Simulation summary

In4P3As [P3m1], Sn substituting for In (site 4 of 8), 1 in 24 | r2SCAN0 | calculated widest DOS gap near the Fermi level E_F: 0.962 eV | calculated gap between the highest occupied and lowest unoccupied levels: 0.000 eV
Li2NiIn [F-43m] | r2SCAN+rVV10 | DOS within ~0.4 eV of E_F: 0.448 states/eV per atom
Al2In2NP3 [Pmm2, #25], C_P defect (site 1 of 2), 1 in 12 | hybrid DFT (HSE06) | calculated gap between the highest occupied and lowest unoccupied levels: 0.000 eV
RhCr2N [P-6m2, #187], neutral N_Cr defect, 36-atom cell | DFT (r2SCAN) | average outward movement of the atoms coordinating the defect site: 0.053 Å | greatest distance moved by any host atom: 0.244 Å
ZnCd4MgTe6 [P3m1, #156] | MACE-MPA-0 (machine-learned potential) | elastic stiffness coefficient c44: 10.59 GPa | isotropic Poisson ratio (VRH): 0.339
AuCNS [C2/c, #15] | hybrid DFT (HSE06) | V/N: 23 Å3/atom
Co3MnTi4 [P4/mmm, #123] | DFT-PBEsol | V/N: 13 Å3/atom
La3Ag3In [P-1], neutral B interstitial, 28-atom cell | DFT-PBEsol | DOS within ~0.4 eV of E_F: 1.004 states/eV per atom
GaAlNAs [P2221], (110) surface, 10.7 Å film | PET-OMAD-S (machine-learned potential) | surface energy γ: 0.4 J/m^2
Zn4FeSc5 [P4/mmm, #123] | r2SCAN+rVV10 | DOS within ~0.4 eV of E_F: 0.688 states/eV per atom
(001) Ni2Ti3Si4 surface [C2/m, #12], 20.4 Å film | hybrid DFT (HSE06) | work function φ: 3.9 eV
Cd5ZnMg4Se8Te2 [Cm, #8] | DFT-PBEsol | formation energy: -0.7 eV atom⁻¹
Hf2Zr2TiS10 [Cm], neutral S vacancy (site 10 of 10), 30-atom cell, from the pure elements | SevenNet-0+D3(BJ) (machine-learned potential) | ΔE_f: 2.7 eV
Ga5InP6 [R3, #146] | DFT (LDA) | calculated widest DOS gap near the Fermi level E_F: 1.104 eV | calculated gap between the highest occupied and lowest unoccupied levels: 1.104 eV
TaFePb2O6 [Amm2, #38], neutral V_Pb defect, 30-atom cell, from the pure elements | DFT-PBEsol (remark: not the ground state) | ΔE_f: 1.9 eV
Ba2Pd6AlSb [R-3m], (11-20) surface, 10.3 Å film | optB88-vdW (remark: doubtful: it includes the strain energy of another functional's geometry) | surface energy γ: 0.9 J/m^2
PtAgRbF6 [P312, #149] | DFT-PBEsol | formation energy: -1.7 eV atom⁻¹
Pd2Te3 [R-3m], neutral Pd-on-Te antisite (3-fold site), 35-atom cell | mBEEF | DOS within ~0.4 eV of E_F: 0.529 states/eV per atom
Sn4AuNi2 [R-3m, #166] | r2SCAN+rVV10+SOC | DOS within ~0.4 eV of E_F: 0.355 states/eV per atom
Hf4C2AsSe [P-6m2] | DFT (r2SCAN) | formation energy: -1.2 eV atom⁻¹
InFe4Hf3 [C2/m, #12] | HSEsol | DOS within ~0.4 eV of E_F: 0.433 states/eV per atom
Mn2Rh3Ge [P-3m1], (11-20) surface, 8.5 Å film | MACE-MPA-0 (machine-learned potential) | surface energy γ: 1.7 J/m^2
NiMnF6 [R-3, #148], Sn_Mn defect, 1 in 4 | DFT (r2SCAN) | lattice constant a: 4.946 Å | lattice constant c: 13.34 Å | average distance from the impurity site to the 6 nearest atoms: 1.964 Å | relative variation of the volume per atom: 3.186 %
(110) zinc-blende BeO surface, 10.8 Å film | HISS | calculated VBM–CBM gap: 8.3 eV [measured: bulk BeO (P63mc): band gap 10.6 eV]